Computed values

Ir [Fm-3m], vacancy-mediated jump of one Fe solute atom into an adjacent vacant Ir site, 2.72 Å jump with fractional vector 0, 0.5, 0.5
functional: DFT-PBEsol
remark: not checked against measurements
forward hop barrier: 1.50 eV

As1 Ga1 [F-43m], beryllium on a gallium site at a coherent twin boundary (CTB) on (111), a rotation twin, charge -1
functional: HSE06 on r²SCAN geometries (VASP)
remark: not checked against measurements; uncertain by about 0.005 eV from the potential step across the fault
dopant segregation energy at the site closest to the fault plane, taken from the side of the polar fault with the lower dopant energy, negative values meaning segregation is favored: 0.028 eV
dopant segregation energy at the most favorable site near the fault, taken from the side of the polar fault with the lower dopant energy, negative values meaning segregation is favored: -0.001 eV

amorphous In-Ga-Zn-O (In:Ga:Zn = 2:1:2), O atom (bonded to 2 In and 1 Zn; 3.50 Å from the defect) at an O vacancy (charge 0; the missing O was bonded to 1 In and 3 Zn; nearest metals Zn at 1.5 Å, Zn at 1.6 Å, In at 2.0 Å, Zn at 3.1 Å and Ga at 3.6 Å)
functional: DFT-r2SCAN
remark: not checked against measurements; a learned potential made the glass; with the core hole its sign may differ
initial-state ΔBE(O 1s) vs. the O mean in the defect-free film: -0.89 eV
initial-state contribution to the O 1s binding energy shift, referenced to the same atom with no defect present: -0.39 eV

hcp Co [P63/mmc], Sn migration by the vacancy mechanism, path: the lowest for long-range travel, on Co's site, paired with a vacancy of Co
functional: RPBE
remark: a rival form or path lies close; this method missed its lab check
lowest eigenvalue of the saddle-point elastic dipole tensor relative to the orientation-averaged ground state (positive for lattice expansion): -0.6 eV
ΔP2 (ΔP1 ≤ ΔP2 ≤ ΔP3), principal values of the saddle-point elastic dipole minus the orientation-averaged ground-state dipole, positive = expansive: 1.1 eV
largest principal value of the saddle-point elastic dipole tensor relative to the orientationally averaged ground-state dipole tensor (positive for lattice expansion): 7.8 eV

amorphous In-Zn oxide (In:Zn = 5:1), Zn atom (neighbours O at 1.95, 2.01, 2.07 and 2.13 Å; nearest metal Zn at 3.26 Å), defect-free, quenched sample 1
functional: LAK ΔSCF on r²SCAN geometries
remark: not checked against measurements; a learned potential made the glass
EB(Zn 2p) − ⟨EB(Zn 2p, defect-free film)⟩: 0.22 eV

SiN adsorbate on Ru(10-15)
functional: optB88-vdW//rev-vdW-DF2
remark: the same calculation in rev-vdW-DF2 missed its lab check
ΔE_form with NH3, SiH4 and H2 gases as the energy reference: -1.80 eV

bixbyite In2O3 [Ia-3], K substitutional on In (K_In), S6-symmetric In site, charge -2, no free-carrier scattering, 1e20 defects/cm³, 300 K, relaxation-time approximation
functional: PBEsol (partly with r²SCAN force constants) + T-matrix and Boltzmann transport
remark: the same calculation in r2SCAN missed its lab check on dopants that give free carriers; the defect's scattering is probably a little low; rough, as an atom is too loosely held to be harmonic
upper cutoff frequency for 50% of the cumulative phonon thermal conductivity: 1.4 THz
phonon MFP at 50% thermal conductivity accumulation: 120 nm

wet-chemical Si-H bond oxidation by aqueous H2O2 in a Si(GeH3)(SiH3)(OH)-H cluster representing SiGe, 3 further explicit waters, etchant at 1 mol/L, multistep oxidation
functional: ωB97M-V/C-PCM//B3LYP-D4
remark: this method missed its lab check; the change with temperature is unreliable
decadic logarithm of the Eyring–Polanyi rate per bond in s⁻¹ at 80 °C with etchant at 1 mol dm⁻³: -8.2

Mo + Lu system (two neutral atoms in free space), lowest electronic state found, relative to the separate atoms
functional: scalar-relativistic r²SCAN
remark: not checked against measurements
interaction energy at a separation of 1.4 Å: 28.68 eV
interaction energy at a separation of 1.5 Å: 16.87 eV
interaction energy at a separation of 1.6 Å: 9.653 eV
interaction energy at a separation of 1.8 Å: 2.410 eV
interaction energy at a separation of 2 Å: -0.294 eV
interaction energy at a separation of 2.2 Å: -1.132 eV

amorphous In-Ga-Zn-O (In:Ga:Zn = 5:1:6), O atom (neighbours Zn at 1.95 Å (which has 4 O), Zn at 1.98 Å (5 O), Zn at 2.03 Å (4 O), In at 2.17 Å (5 O); 2.93 Å from the defect) at an O vacancy (charge +1; the missing O was bonded to 1 In, 1 Ga and 2 Zn; nearest metals Ga at 1.6 Å, In at 2.1 Å, Zn at 2.2 Å, Zn at 2.9 Å and Zn at 2.9 Å)
functional: HSE06 on r²SCAN geometries
remark: a learned potential made the glass; it may ionize in a larger cell; this form is never the stable one in HSE06
integrated s spin density within the atom's PAW sphere: 0.007 electrons
p-orbital spin population in the atom's PAW sphere: 0.069 electrons

amorphous In-Zn oxide (In:Zn = 1:1), O atom (neighbours In at 2.09 Å (which has 4 O), In at 2.12 Å (5 O), In at 2.19 Å (6 O), Zn at 2.30 Å (5 O); 2.5 Å from the defect) at interstitial H (charge -1; as H on metal; nearest metals In at 2.0 Å, In at 2.0 Å, Zn at 2.8 Å, In at 2.9 Å and In at 3.8 Å)
functional: HSE06 on r²SCAN geometries
remark: such values missed their lab check; a learned potential made the glass; usually not the lowest form at this charge
oxygen-17 quadrupolar coupling C_Q: 3.50 MHz
quadrupolar asymmetry: 0.25

amorphous Al2O3 with 7.2 OH per nm², MoCl5 adsorbed on a full inhibitor layer of butyl(dimethylamino)dimethylsilane (bound by SiMe2(nBu)(NMe2) + H* → SiC6H15* + C2H7N; 2.7 per nm²), less one molecule per cell,, 1.11 nm² cell
functional: r²SCAN+rVV10
remark: one patch of a glass that a learned potential made; the reference layer relaxed to a lower form; the slab has a lower form
closest Cl···H contact, Cl of the molecule to H of the surface: 2.23 Å
closest Mo···O contact, Mo of the molecule to O of the surface: 2.17 Å
precursor Mo height relative to the top of the undisturbed layer (highest heavy atom): -1.3 Å
Bader net charge of the adsorbate: -0.15 e